Simulation summary

*HCOOH → *COOH + *H on Rh(211) predosed with chlorine to 5.6 atoms nm⁻², slab area 1.07 × 10⁻¹⁴ cm² per cell
functional: optB88-vdW//rev-vdW-DF2
remark: the same calculation in rev-vdW-DF2 missed its lab check on clean surfaces' barriers; the barrier may be too high, as the path starts above the reactants' lowest state; any barrier to entering the layer is left out
energy of the transition state relative to the gas-phase reactant: 0.04 eV

scission of surface-bound Ru(CO)₅ into surface-bound Ru(CO)₄ and CO on Ru(0001) predosed with O to 5.0 atoms/nm², slab area 1.59 × 10⁻¹⁴ cm² per cell
functional: r2SCAN+rVV10//rev-vdW-DF2
remark: the same calculation in rev-vdW-DF2 missed its lab check on clean surfaces' barriers
energy of the transition state relative to the gas-phase reactant: -4.34 eV
energy of the transition state less that on the clean surface, both relative to the gas: 0.89 eV

the reaction CH3OH* → CH2OH* + H* on Ir(111) precovered with 1.9 acac per nm², 1.61 nm² cell, acac: acetylacetonate
functional: optB88-vdW//rev-vdW-DF2
remark: the same calculation in rev-vdW-DF2 missed its lab check on clean surfaces' barriers; any barrier to entering the layer is left out
energy of the transition state relative to the gas-phase reactant: -0.11 eV

reaction Mo(CH2CHCH2)Cp(CO)2* → Mo(CH2CHCH2)Cp(CO)* + CO* on Mo(321) precovered with 1.8 (Cp) per nm², slab area 1.67 × 10⁻¹⁴ cm² per cell
functional: RPBE//rev-vdW-DF2
energy of the transition state relative to the gas-phase reactant: -0.82 eV

reaction Si₃H₈* → SiH₃SiHSiH₃* + H* on Si-terminated CoSi₂(111) precovered with 3.6 CO per nm², slab area 1.12 × 10⁻¹⁴ cm² per cell
functional: RPBE//rev-vdW-DF2
remark: any barrier to entering the layer is left out
energy of the transition state relative to the gas-phase reactant: 1.14 eV